Simulation summary

The etch step (*Si)2(*SiH)SiH + H2O(g) + H2O(g) → (*Si)2(*SiH)Si(OH) + H2(g) + H2O(g) (H2O replacing H, with a second H2O as the proton's relay) on Si(100)-(2×1) slab fully H-capped at the dimers, one H per dimer atom (1.18 nm² surface cell) was studied in rev-vdW-DF2//r2SCAN+rVV10 (remark: r2SCAN+rVV10 missed its lab check on barriers), where its activation barrier (from the adsorbed state) equals 1.15 eV, its transition-state energy (relative to the separated reactants) equals 0.59 eV, its reverse barrier (from the adsorbed products) equals 1.62 eV and its overall barrier (largest rise from any state to a later one, desorption included) equals 1.15 eV.
a substrate-free HfO$_{2}$ film with a thickness of 8 cation layers, cut parallel to the (101) plane of the polar Pca21 crystal (polar axis: c, adsorbed HCl: 1 per face, cell area: 36 Å²) was studied in r2SCAN+rVV10 (remark: not checked against measurements), where its energy of the crystal that it was cut from relative to the bulk monoclinic (P21/c) phase equals 44.8 meV per cation.
Within HSE06 ΔSCF on r2SCAN+rVV10 geometries, a C atom (in C9H17HfN2; bonded to H, 2 C and Hf; one of 5 alike) of the adsorbed product of the step O-H* + HfCp(NMe2)3 → O-Hf(C5H5)(NMe2)2* + HNMe2 on α-cristobalite SiO$_{2}$(101) surface with 4.9 single silanol groups per nm² (adsorbed at a surface density of 0.61 × 10¹⁴ per cm²) (remark: not checked against measurements; the product may have lower forms) is found to have a core-level C 1s binding-energy shift (relative to C bonded to H, 2 C and Hf in gaseous HfCp(NMe2)3) of 0.37 eV.
Within RPBE on r2SCAN geometries, palladium impurity atoms dissolved in nickel monosilicide (space group No. 62) (chemical-potential range limited by precipitation of the pure elements or by vacancies forming spontaneously, without other compounds as competing phases) (remark: the same calculation in r2SCAN missed its lab check; may not be converged with the cell's size; this route is in doubt) is found to have an equilibrium activation energy of diffusion by Si vacancies, from its most stable site (Ni-rich) of 1.79 eV and an equilibrium activation energy of diffusion by Si vacancies, from its most stable site (Si-rich) of 4.48 eV.